crystal & space group & system & lab value & theory & remark & result \\
\hline
cubic cobalt monosilicide (CoSi) & P213 & (310)-oriented surface, outer planes as cut: Si/Co/Si/Co at depths of 0.0/0.1/0.4/0.6 Å & CoSi (P213): work function 4.87 eV (polycrystal) & r2SCAN+rVV10//rev-vdW-DF2 & not checked against measurements & work function 4.61 eV \\
Mo(110) under 1.5% of biaxial tension & - & - & - & PBEsol & - & work function 4.66 eV \\
PtSi & Pnma & (011) surface, outer planes as cut: Si2/Pt2/Pt2/Si2 at depths of 0.0/0.9/1.2/2.1 Å, axes: 5.7 × 3.6 × 6.0 Å & PtSi (Pnma): work function 5.4 eV (300 K) & rev-vdW-DF2 & not checked against measurements & work function 5.07 eV \\
cubic metallic rhodium (Rh) & Fm-3m & brittle cleavage along a (111) sheet of Be solutes occupying Rh lattice sites, Be at the cleaved surface after relaxation, Be areal density 4.0 nm⁻², i.e. 1 per 4 in-plane primitive cells, uncharged cell, interlayer spacing 2.19 Å at the cut & - & r2SCAN & - & work function (of the face with Be) 4.92 eV \\
tungsten disilicide (WSi2) & - & (3 3 -2) facet, C11b structure, unreconstructed, vicinal to (110), third lowest-energy edge termination in PBEsol at midway chemical potentials, whose least coordinated atom is W with 5 neighbours, with 1 fewer Si atom per period than the crystal and its terraces would have & - & RPBE on rescaled PBEsol geometries & not checked against measurements & work function 3.90 eV \\
Pd2Si & P-62m & (10-11) surface, outer planes as cut: Pd/Pd/Si/PdSi at depths of 0.0/0.5/0.7/1.2 Å & Pd2Si (P-62m): work function 5.1 eV & r2SCAN+rVV10//rev-vdW-DF2 & not checked against measurements & work function 4.67 eV \\
Ir & Fm-3m & (331) surface, unreconstructed, vicinal to (111) & Ir (phase not stated): work function 5.4 eV (value at 0 K, vacuum thermionic emission) & RPBE on rescaled PBEsol geometries & not checked against measurements & work function 4.94 eV \\
hexagonal cobalt (Co) & P63/mmc & (11-24)-oriented surface, miscut from (0001), without reconstruction & Co (hcp, P63/mmc): work function 5 eV & LDA on rescaled PBEsol geometries & not checked against measurements & work function 4.70 eV \\